Computed values

Formula; Space group; Case; Method; Remark; Result
monoclinic ZrO2; P21/c; Sc on Zr's site next to interstitial H, charge +1, spin 1/2, about C1 symmetry, nucleus: Zr with 7 O at 2.02 to 2.29 Å, 2.18 Å from the atom with the most spin; r²SCAN on HSE06 geometries; a lower, rearranged state exists; "quadrupole coupling eQVzz/h of ⁹¹Zr 21.7 MHz; net spin on the atom (in its Voronoi cell) -0.015 electrons"
ordered Hf₀.₅Zr₀.₅O₂; No. 7; nearest-neighbor La_{Zr}–Ti_{Hf} pair, polar orthorhombic phase, Hf and Zr in alternate (001) planes, charge -2, spin 1/2, about C1 symmetry, nucleus: Zr with 7 O at 2.05 to 2.26 Å, 3.47 Å from the atom with the most spin; r²SCAN on HSE06 geometries; not checked against measurements; quadrupole coupling eQVzz/h of ⁹¹Zr 30.3 MHz
wurtzite AlN; P63mc; Zr on Al's site next to interstitial H, charge +1, spin 1/2, about Cs symmetry, nucleus: Zr with 5 N at 2.04 to 2.90 Å and 1 H at 2.09 Å, part of the defect, 2.09 Å from the atom with the most spin; r²SCAN on HSE06 geometries; "this charge is never the stable one; the sign means little, as η is near 1"; quadrupole coupling eQVzz/h of ⁹¹Zr -24.7 MHz